Calculated properties

When an Ir atom (bonded to 5 C, and to 3 Ir of the surface) of intact adsorbed (1,5-cyclooctadiene)(ethylcyclopentadienyl)iridium on clean Ir(111) surface (surface coverage 0.63 nm⁻²) is calculated with PBEsol ΔSCF on r2SCAN+rVV10 geometries (remark: its lab check passed, but had no case like this; partly dissociated, with a bond stretched by over 18%; less sure for a transition metal in a compound), the Ir 4f7/2 core-level binding energy relative to E_F (calibrated against one experimental peak) is 60.73 eV and the Ir 4f7/2 binding energy shift relative to the substrate peak is -0.08 eV.